With HSE06+D3(BJ), we obtain for As_S (site 1 of 3) in HfSnS₃Se [No. 2] (substitution level 1/12) (remark: doubtful: it includes the strain energy of another functional's geometry) a substitution energy of 2.42 eV.

With r2SCAN, we obtain for MoW₂Ni₃P₃ [No. 38] a density of electronic states g(E) within roughly 0.4 eV on either side of the Fermi level of 0.580 states/eV per atom and an energy relative to the composition-weighted average of WNiP and MoNiP in their P6̄2m forms of -2.397 meV atom⁻¹.

Calculations on Scᵢ⁰ in Sc₆NiGa₂ [No. 189] (27-atom supercell, elemental reference states) with r2SCAN+rVV10 (remark: doubtful: a missing or small moment may come from starting with too little spin, or none) yield a ΔE_f of 1.82 eV.

With LDA, we obtain for Br_N in Al₆C₃N₂ [No. 166] (substitution level 1/8) (remark: doubtful: it includes the strain energy of another functional's geometry) a substitution energy of 5.26 eV.

Experiment gives undoped GaN (zincblende, F-43m) a band gap of 3.3 eV (low temperature). With DD-r2SCANH, we obtain for Cr_Ga in zinc blende gallium mononitride [No. 216] (substitution level 1/27) (remark: doubtful: the run may have ended in a false, metastable or unconverged electronic or spin state) a calculated max. energy gap near E_F of 2.563 eV.

With r2SCAN+SOC, we obtain for Rb₂CdSbH (010) [No. 11] (4.7 Å thin film) an electron affinity χ of 1.20 eV.

With rSCAN, we obtain for NbW₃S₃Se₅ [No. 156] a density of electronic states g(E) within roughly 0.4 eV on either side of the Fermi level of 0.244 states/eV per atom.

With MACE-MPA-0 (machine-learned potential), we obtain for UBC [Cmcm] a mean atomic volume of 11.8 Å3/atom.

With r2SCAN, we obtain for BaOsFeO₆ (112̄0) [No. 149] (7.6 Å thin film) a mean nearest-neighbour (NN) spacing of 1.900 Å, a vertical distance between the film's topmost and bottommost nuclei of 8.110 Å and a minimum atomic pair distance r_min of 1.660 Å.

With PBEsol, we obtain for Cu_Rh in RhPd₆Ni [No. 123] (substitution level 1/4) a unit cell dimension a of 3.817 Å, a length of lattice vector c of 7.653 Å, a mean distance between the dopant and its 12 nearest neighbours of 2.707 Å and a lattice volume change on a per-atom basis of -0.431 %.

With SOGGA, we obtain for V_Pt⁰ (next to 4 Hf and 8 Pt) in ScHfPt₆ [No. 123] (32-atom supercell, elemental reference states) (remark: doubtful: it includes the strain energy of another functional's geometry) a ΔE_f of 2.72 eV.

Calculations on La3Pt2NiIn3 [P-62m] with HSE06 yield a density of electronic states g(E) within roughly 0.4 eV on either side of the Fermi level of 0.584 states/eV per atom.

Calculations on As_Ru in CsCl-type ruthenium monosilicide [No. 221] (substitution level 1/16) with PBEsol yield a density of electronic states g(E) within roughly 0.4 eV on either side of the Fermi level of 0.235 states/eV per atom.

Calculations on Si₇C (100) [No. 121] (10.3 Å thin film) with r2SCAN+rVV10 yield a calculated lowest direct bandgap of 0.243 eV.

With HSE06, we obtain for the (010) surface of AuGaS2 [Cc] (8.4 Å film) a VBM depth below vacuum of 6.43 eV.

With r2SCAN, we obtain for RhNi₄ (110) [No. 87] (4.0 Å thin film) a net magnetic moment μ of 0.92 μB/atom.

With PBEsol, we obtain for Br_Se in a sheet of WMoS₃Se (substitution level 1/6) (remark: doubtful) a substitution energy of 1.29 eV.

With r2SCAN, we obtain for a neutral Bi vacancy in BiTeS2O [P4/nmm] (40-atom cell) a density of electronic states g(E) within roughly 0.4 eV on either side of the Fermi level of 0.238 states/eV per atom.

With PBEsol, we obtain for DyPd₂Sn (110) [No. 225] (7.1 Å thin film) (remark: doubtful) a net magnetic moment μ of 1.19 μB/atom.

With r2SCAN, we obtain for Cᵢ⁰ in VMo₂ [No. 139] (27-atom simulation cell, Mo-rich chemical potentials) (remark: doubtful) a ΔE_f of 0.16 eV.

With r2SCAN, we obtain for Heᵢ⁰ in Yb₂RuH₆ [No. 225] (36-atom supercell, elemental reference states) a ΔE_f of 1.09 eV.

Calculations on B2 uranium monoantimonide (110) (13.0 Å thin film) with MGGAC yield a net magnetic moment μ of 1.49 μB/atom.

Calculations on Fe₃Co₂Ni₃ (110) [No. 99] (6.9 Å thin film) with r2SCAN yield a net magnetic moment μ of 1.87 μB/atom.

With HSE06, we obtain for Ti3TaSn2 [P-3m1] a density of electronic states g(E) within roughly 0.4 eV on either side of the Fermi level of 0.564 states/eV per atom.

Calculations on Ru₂Ni₃Al₅ [No. 65] with r2SCAN yield a mean atomic volume of 12.4 Å3/atom.

With r2SCAN, we obtain for a neutral Cu vacancy in AgCuIn4 [Fmmm] (24-atom cell, from the pure elements) a ΔE_f of 0.36 eV.

Calculations on In_Ag in AgCu₆ [No. 139] (substitution level 1/5) with LDA (remark: doubtful: it includes the strain energy of another functional's geometry) yield a substitution energy of -0.11 eV.

With r2SCAN+D3(BJ), we obtain for Ba₂OsBiO₆ [No. 148] (remark: not the ground state) a largest atomic spin magnetic moment of 1.616 Bohr magnetons.

Calculations on ZrRhAs (110) [No. 216] (4.3 Å thin film) with LDA yield a VBM depth below vacuum of 4.20 eV.

With HSEsol, we obtain for RbO₂F₂ (100) [No. 12] (10.0 Å thin film) a work function Φ of 6.74 eV.

Calculations on Co₃PtCu₃ (112̄0) [No. 160] (3.8 Å thin film) with PBEsol yield a surface formation energy of 2.22 J/m^2.

Calculations on Si_Ga in YPt₄GaAl₂ [No. 166] (substitution level 1/4) with HSE06 (remark: doubtful) yield a substitution energy of 0.08 eV.